Formula; Symmetry; Theory; Result
LiCu4Cd10Ga5S20; I-4; r²SCAN; formation energy per atom -0.80 eV per atom
Na1 P3 Si2; No. 15; the study of doping limits (r²SCAN, against HSE06's band edges); "p-type doping limit above the VBM 0.31 eV; n-type dopability limit below the conduction-band minimum (CBM) -0.49 eV; lower of the n-type and p-type doping limits -0.49 eV"
Cs1 O2 Ta2; No. 139; r²SCAN; volume 18.7 Å3/atom
LiBeGa3As4; I222; r²SCAN; computed electronic band gap 1.25 eV